Simulation summary

crystal  space group  system  functional  volume [A^3/atom]
ordered Ba0.5Sr0.5Te  R-3m  +1.5% [11-20] uniaxial strain  r²SCAN  41.1
SnSSe  I212121  -  PET-OMAD-S (machine-learned potential)  28.8